Calculated properties

Formula & Space group & System & Method & Ionization energy [eV] & experiment \\
\hline
LiAgCl₂ & R3m, no. 160 & (11-20)-oriented surface, film thickness 6.0 Å & LDA & 6.66 & - \\
NaBiS₂ & R-3m, no. 166 & (11-20)-oriented surface, film thickness 8.1 Å & GGA-PBEsol & 4.79 & - \\
rock-salt SrO & - & (001)-oriented surface, film thickness 7.8 Å & GGA-PBE & 3.60 & - \\
GaAl₄As₅ & Imm2, no. 44 & (100)-oriented surface, film thickness 8.0 Å & GGA-PBE & 5.28 & - \\
wurtzite InAs & - & (10-10)-oriented surface, film thickness 14.9 Å & GGA-PBE & 4.82 & InAs (F-43m): ionisation energy 5.42 eV \\
MgGeO₃ & - & (100)-cut slab, approximately 11 Å thick, indexed in the unit cell of the ordered structure & GGA-PBEsol & 6.61 & - \\
InGaBAs3 & P3m1 & (11-20) surface, 7.9 Å film & r²SCAN & 5.01 & - \\
Zn₅S₃Se₂ & C2, no. 5 & (100)-oriented surface, film thickness 17.3 Å & LDA & 5.70 & - \\
KLuF₄ & R-3m, no. 166 & (11-20)-oriented surface, film thickness 7.7 Å & optB88-vdW & 7.43 & - \\
Rb₂K₃Cl₅ & C2/m, no. 12 & (010)-oriented surface, film thickness 5.3 Å & PBE0@PBE & 6.96 & - \\
CdHgS₂ & - & (11-20)-cut slab, slab thickness ca. 8 Å, Miller indices {110} in the underlying cubic lattice, Se substitution at the outermost S positions & HSE06@PBE & 6.10 & - \\
beta-H₂NiO₂ & - & two-dimensional crystal, 4-layer & LDA & 2.01 & - \\
3C-SiC & - & (110)-oriented surface, H-passivated thin film, t = 7.7 Å & GGA-PBE & 5.05 & - \\
Cd₂ZnS₂Se & I-4m2, no. 119 & (100)-oriented surface, film thickness 8.1 Å & WC & 5.74 & - \\
HfNbO4 & P21/c & (001) surface, 10.6 Å film & BLYP & 3.42 & - \\
B₂AlN₃ & I-4m2, no. 119 & (100)-oriented surface, film thickness 5.4 Å & GGA-PBE & 5.73 & - \\